compound  symmetry  functional  result
ordered Cs$_{0.5}$Li$_{0.5}$PmS$_{2}$  Cmcm  r²SCAN+rVV10  hole effective mass along [001] 0.86 m_0; hole effective mass along a 2.1 m_0; hole effective mass along the b axis 4.5 m_0
Li2BaGeTe3S  Cm  r²SCAN+rVV10  m* of holes at 13° from the c-axis 1.8 m_0; m$_{h}$* perpendicular to that direction 0.54 m_0